Calculated properties

monoclinic CsRb2K2P4 (cesium rubidium potassium phosphide) (C2/m) / r2SCAN+rVV10 / magnetization M: 0.0 μB per atom
Hf2ZnGa (P4/mmm) / DFT (r2SCAN) / shortest Hf–Ga bond length: 2.89 Å / shortest Hf–Zn bond length: 2.89 Å